Task: estimate the r2SCAN on PBEsol geometries result for random substitution of aluminum by iodine in cubic Al (Fm-3m) (5.8 for every 100 atomic sites of the perfect crystal) (remark: the lattice partly rebuilt itself on relaxing; a cell changed shape, which a film might not allow).
Answer: approx. Al share of PDOS(EF) 90 % and approx. I share of PDOS(EF) 10 %

Task: estimate the r2SCAN on PBEsol geometries result for randomly placed Ta atoms on Hf sites in HfN (Fm-3m) (12.0 per 100 lattice sites, or 24% of the Hf sites).
Answer: approx. Hf share of PDOS(EF) 49 %, approx. N share of PDOS(EF) 17 % and approx. Ta share of PDOS(EF) 34 %

Task: estimate the r2SCAN on PBEsol geometries result for random substitution of ruthenium by niobium in hexagonal Ru (P63/mmc) (12.0 for every 100 atomic sites of the perfect crystal).
Answer: approx. Ru share of PDOS(EF) 90 % and approx. Nb share of PDOS(EF) 10 %